Simulation summary

the Ca-Pd-Ga compound CaPd2Ga3 (space group #191) was studied in DFT (r2SCAN), where its 4d-projected electron count per Pd site in the occupied bands equals 9.3, its occupied Pd 4d band centre relative to EF equals -3.44 eV, its 4s-projected electron count per Ga site in the occupied bands equals 1.1, its occupied Ga 4s band centre relative to EF equals -6.93 eV, its 4p-projected electron count per Ga site in the occupied bands equals 2.4 and its occupied Ga 4p band centre relative to EF equals -3.41 eV.

Within DFT (r2SCAN), the Nb-W-Ir compound NbWIr2 (space group #47) is found to have a 4d-projected electron count per Nb site in the occupied bands of 4.2, an occupied Nb 4d band centre relative to EF of -2.76 eV, a 5d-projected electron count per W site in the occupied bands of 4.9, an occupied W 5d band centre relative to EF of -3.01 eV, a 5d-projected electron count per Ir site in the occupied bands of 7.8 and an occupied Ir 5d band centre relative to EF of -3.37 eV.

Within r2SCAN+rVV10, potassium thorium tin telluride (K2ThSnTe4) (space group #10) is found to have a 3p-projected electron count per K site in the occupied bands of 6.0, a centroid of the occupied K 3p PDOS (E_VBM = 0) of -14.15 eV, a 6d-projected electron count per Th site in the occupied bands of 2.4, a 5f-projected electron count per Th site in the occupied bands of 0.6, a centroid of the occupied Th 5f PDOS (E_VBM = 0) of -1.43 eV and a 5s-projected electron count per Sn site in the occupied bands of 1.9.

Within DFT (r2SCAN), LiAmSe2 (space group R-3m) is found to have a 6d-projected electron count per Am site in the occupied bands of 2.0, a 5f-projected electron count per Am site in the occupied bands of 6.5, an occupied Am 5f band centre relative to EF of -0.73 eV, a 4p-projected electron count per Se site in the occupied bands of 4.6 and an occupied Se 4p band centre relative to EF of -2.35 eV.

Within DFT (r2SCAN), the Ba-Pd-In compound Ba2Pd5In4 (space group #69) is found to have a 5p-projected electron count per In site in the occupied bands of 2.2 and an occupied In 5p band centre relative to EF of -2.62 eV.

the Y-Pd-Ga compound YPdGa (space group #62) was studied in DFT (r2SCAN), where its 4d-projected electron count per Y site in the occupied bands equals 2.0, its occupied Y 4d band centre relative to EF equals -2.41 eV, its 4d-projected electron count per Pd site in the occupied bands equals 9.2, its occupied Pd 4d band centre relative to EF equals -3.51 eV, its 4s-projected electron count per Ga site in the occupied bands equals 1.2 and its occupied Ga 4s band centre relative to EF equals -6.60 eV.

Within r2SCAN+rVV10, potassium copper mercury chloride (KCuHg2Cl8) (space group #2) is found to have a 3p-projected electron count per K site in the occupied bands of 6.0, a centroid of the occupied K 3p PDOS (E_VBM = 0) of -11.60 eV, a 3d-projected electron count per Cu site in the occupied bands of 9.2, a centroid of the occupied Cu 3d PDOS (E_VBM = 0) of -2.75 eV, a 5d-projected electron count per Hg site in the occupied bands of 9.9 and a centroid of the occupied Hg 5d PDOS (E_VBM = 0) of -5.49 eV.

Within DFT (r2SCAN), the Y-Co-Ga compound YCo4Ga (space group #216) is found to have a 4d-projected electron count per Y site in the occupied bands of 2.5, an occupied Y 4d band centre relative to EF of -2.92 eV, a 3d-projected electron count per Co site in the occupied bands of 7.7, an occupied Co 3d band centre relative to EF of -2.71 eV, a 4s-projected electron count per Ga site in the occupied bands of 1.2 and an occupied Ga 4s band centre relative to EF of -7.05 eV.